DFT results

* Zr3IrN [Cmcm], Hf substituting for Zr (15-fold site), 1 in 18: SG4 mean density of states in a window of roughly ±0.4 eV centred on EF 0.603 states/eV per atom
* KTiPSe5 [P-1], neutral K interstitial, 32-atom cell: HSE06 maximum host-atom displacement 0.919 Å
* Li1 N2 V1 [I4̄2d]: HSE06 calculated largest energy gap near the Fermi level 2.325 eV, calculated energy of the lowest unoccupied state relative to the highest occupied state 2.325 eV
* La2 Mg1 Y1 [P4mm]: r2SCAN+D3(BJ) volume per atom 31.9 A^3/atom
* GaAl7As4Sb4 [R3], neutral Al vacancy (site 2 of 3), 32-atom cell, from the pure elements: HSE06 (remark: doubtful: it includes the strain energy of another functional's geometry) E_f 2.66 eV
* Cr2 Hg1 O4 [I4₁/amd]: PBEsol calculated largest energy gap near the Fermi level 0.261 eV, calculated energy of the lowest unoccupied state relative to the highest occupied state 0.261 eV
* Be1 Cl3 Tl1 [C2/m]: PBEsol (remark: without LO-TO splitting) maximum zone-center phonon frequency (no LO-TO splitting) 618 cm-1
* In1 Pt7 [Fm3̄m], substitutional Cd impurity at the In site, sublattice concentration 1/8: SevenNet-l3i5 (machine-learned potential) energy of substitution 0.66 eV
* C1 Si3 Sn1 [R3m]: PBEsol volume per atom 18.3 A^3/atom
* TiPt2Al4 [R-3m], (10-11) surface, 10.9 Å film: r2SCAN nearest-neighbor distance averaged over all atoms 2.525 Å, slab thickness between the outermost nuclei 10.18 Å, minimum nearest-neighbour distance 2.393 Å
* Au2 Se4 Si1 Sr1 [I222]: PET-OMAD-S (machine-learned potential) (remark: doubtful: it relaxed to a cell whose proportions differ from the given one's by over 8%) formation energy per atom -0.66 eV atom⁻¹
* SiGe [C2], As substituting for Ge (site 2 of 3), 1 in 15: HSE06 calculated largest energy gap near the Fermi level 0.919 eV, calculated energy of the lowest unoccupied state relative to the highest occupied state 0.000 eV [observed: Si0.5Ge0.5 (alloy, amorphous): optical gap 1.43 eV (film, hydrogenated a-Si,Ge:H, about 50 at.% Ge, magnetron sputtered, Tauc plot)]
* MnFe2Co3 [Cmmm], (100) surface, 8.3 Å film: HSE06 mean density of states in a window of roughly ±0.2 eV centred on EF 0.235 states/eV per atom, spin polarization around the Fermi energy -18.84 %, max. atomic spin moment ms 4.321 Bohr magnetons
* FeCo3Ni4 [R3m], (11-20) surface, 3.7 Å film: PBEsol nearest-neighbor distance averaged over all atoms 2.318 Å, slab thickness between the outermost nuclei 2.363 Å, minimum nearest-neighbour distance 2.219 Å
* La1 O6 Sr1 Ti2 [I4̄2m], neutral La on the Sr site, supercell size: 40 atoms, reference: pure elements: OFR2 (remark: doubtful: it includes the strain energy of another functional's geometry) E_f -0.27 eV
* Al1 La2 O1 Sr1 [P2/m], substitutional Cl impurity at the O site, sublattice concentration 1/6: SG4 mean density of states in a window of roughly ±0.4 eV centred on EF 0.611 states/eV per atom
* Ba3 O5 V1 [I4/mcm], substitutional La impurity at the Ba site (10-fold site), sublattice concentration 1/12: r2SCAN+D3(BJ) net magnetic moment of the simulation cell (spin only) 5 Bohr magnetons, max. atomic spin moment ms 0.956 Bohr magnetons
* Y3In3SeS5 [Cm]: PBEsol mean interatomic distance between selenium and its 3 nearest neighbouring atoms 2.866 Å, mean interatomic distance between sulfur and its 3 nearest neighbouring atoms 2.715 Å
* Ga2 Pd1 Y1 [Cmcm]: PET-MAD-S 1.6 (machine-learned potential) volume per atom 18.3 A^3/atom
* Al3 Ni1 Y1 [Pnma]: PBEsol mean density of states in a window of roughly ±0.4 eV centred on EF 0.451 states/eV per atom
* Ag1 Pt1 Sc1 Zn1 [F4̄3m]: MACE-MPA-0 (machine-learned potential) formation energy per atom -0.60 eV atom⁻¹
* orthorhombic SrSnO3 [Pnma], Ca substituting for Sr, 1 in 8: PBEsol energy of substitution 0.07 eV
* (101̄0)-oriented Co1 Fe1 Si1 surface [P6̄2m], 15.2 Å thick film: HISS (remark: doubtful) work function Φ 4.25 eV
* (010)-oriented C2 Fe1 Y2 surface [C2/m], 10.0 Å thick film: r2SCAN+rVV10 calculated electronic band gap 0.00 eV
* Sr2Al3Sn [R-3m], Si substituting for Al, 1 in 12: MS1 mean density of states in a window of roughly ±0.4 eV centred on EF 0.392 states/eV per atom
* As1 Li1 Rb2 [Cmcm]: PET-MAD-S 1.6+D3(BJ) (machine-learned potential) volume per atom 32.9 A^3/atom
* Ag2 Se1 Si1 Te2 [Cmc2₁]: LC-ωPBE calculated electronic band gap 5.75 eV
* rocksalt LaS: r2SCAN mean density of states in a window of roughly ±0.4 eV centred on EF 0.545 states/eV per atom
* Cd1 Cl1 I1, freestanding sheet: HSE06 calculated largest energy gap near the Fermi level 3.908 eV, calculated energy of the lowest unoccupied state relative to the highest occupied state 3.908 eV
* Sc2MoO6 [P42/mnm], (001) surface, 9.3 Å film: SCAN+rVV10 (remark: doubtful: it includes the strain energy of another functional's geometry) surface energy 1.58 J m⁻²
* Ca2Cu4ZnGa3 [P-4m2], neutral Ga vacancy (5-fold site), 30-atom cell: r2SCAN average outward relaxation of the first-neighbor shell around the defect -0.124 Å, maximum host-atom displacement 0.395 Å
* Al8 Cu7 Ir1 O16 [C2/m], pair in the close arrangement: r2SCAN (remark: doubtful) net magnetic moment of the simulation cell (spin only) 2 Bohr magnetons, max. atomic spin moment ms 0.644 Bohr magnetons